When a neutral O vacancy (V_O) (site 1 of 3) in Ruddlesden–Popper Ba3Zr2O7 (24-atom cell, from the pure elements) is calculated with DFT-PBE (remark: doubtful: it includes the strain energy of another functional's geometry), the defect formation energy is 6.41 eV.
When a neutral In vacancy (V_In) (site 3 of 3) in In3GaAs4 (P1) (32-atom cell, from the pure elements) is calculated with SevenNet-0 (machine-learned potential), the defect formation energy is 1.76 eV.
We ran DFT-PBE on a neutral N vacancy (V_N) (next to 3 Ga and 1 In) in InGaN2 (R3m) (28-atom cell, from the pure elements) and found that its defect formation energy is 2.13 eV.
We ran BLYP on a neutral Zr vacancy (V_Zr) in HfZrO4 (HZO) (I4_1/a) (24-atom cell, from the pure elements) (remark: doubtful: it includes the strain energy of another functional's geometry) and found that its defect formation energy is 15.81 eV.
When a neutral Mo vacancy (next to 8 Mo) in TiMo6 (P-1) (28-atom cell, Ti-rich) is calculated with r2SCAN+D3(BJ)-ATM (remark: doubtful: it includes the strain energy of another functional's geometry), the defect formation energy is 3.69 eV.
We ran DFT (r2SCAN) on a neutral Sb vacancy (V_Sb) (site 2 of 3) in BiSb3Te6 (Cm) (30-atom cell, from the pure elements) (remark: doubtful: it includes the strain energy of another functional's geometry) and found that its defect formation energy is 1.39 eV.
We ran DFT-PBE on a neutral Ti vacancy (V_Ti) in anti-rutile dititanium nitride (24-atom cell, Ti-rich) and found that its defect formation energy is 3.70 eV.
When neutral vanadium on the Ta site in VTaSe4 (P-6m2) (under -0.8% of biaxial strain in the (0001) plane, 24-atom cell, from the pure elements) is calculated with DFT (LDA) (remark: doubtful: it includes the strain energy of another functional's geometry), the defect formation energy is 0.39 eV.
We ran GFN1-xTB (tight binding) on a neutral monovacancy (V_Ge) in simple cubic germanium (32-atom cell, from the pure elements) and found that its defect formation energy is 0.00 eV. When Ge (Fd-3m) is measured, the vacancy formation energy is 192.9 kJ/mol.
When a neutral O vacancy (V_O) (site 2 of 8) in CaCdBi4O12 (Pm) (36-atom cell, from the pure elements) is calculated with WC (remark: doubtful: it includes the strain energy of another functional's geometry), the defect formation energy is 0.73 eV.
When a neutral Ta interstitial in TaAsO5 (P4/nmm) (28-atom cell, from the pure elements) is calculated with DFT-PBEsol (remark: doubtful: it includes the strain energy of another functional's geometry), the defect formation energy is -1.12 eV.
When a neutral Si vacancy (V_Si) (site 6 of 7) in SnSi7Ge8 (P1) (32-atom cell, from the pure elements) is calculated with DFT (LDA) (remark: doubtful: it includes the strain energy of another functional's geometry), the defect formation energy is 2.66 eV.
When a neutral Si vacancy in WSiC2 (P63mc) (32-atom cell, from the pure elements) is calculated with DFT-PBE (remark: doubtful: it includes the strain energy of another functional's geometry), the defect formation energy is 3.67 eV.
When neutral H at an interstitial site (H_i) in In2GaAs3 (P3m1) (24-atom cell, from the pure elements) is calculated with DFT-PBE (remark: doubtful), the defect formation energy is 1.06 eV.
When a neutral S vacancy (V_S) (site 6 of 6) in WMoS3Te (P3m1) (48-atom cell, from the pure elements) is calculated with LAK (remark: doubtful: it includes the strain energy of another functional's geometry), the defect formation energy is 2.79 eV.
We ran PBE+D4 on neutral Te on the Sb site (Te_Sb) (site 1 of 3) in BiSb3SeTe5 (Cm) (30-atom cell, from the pure elements) (remark: doubtful: it includes the strain energy of another functional's geometry) and found that its defect formation energy is 0.86 eV.